DFT results

Co8Si3Ge [Pm], -3% uniaxial strain along [010], other dimensions held | PBEsol (remark: doubtful: the average over energy may be far from the value at the Fermi level itself, and can even change the other way) | DOS within ~0.4 eV of E_F 0.969 states/eV per atom